Simulation summary

## monoclinic IGZO (P2/m, No. 10), vacancy–N complex (VGa–NO), ordered alloy phase
HSE06 hybrid DFT results
remark: the host may rearrange around N_O–v_Ga(0); the host may rearrange around v_Ga(0); v_Ga can rearrange into a lower defect
binding energy (neutral pair from neutral constituents, energy released on pairing): 3.36 eV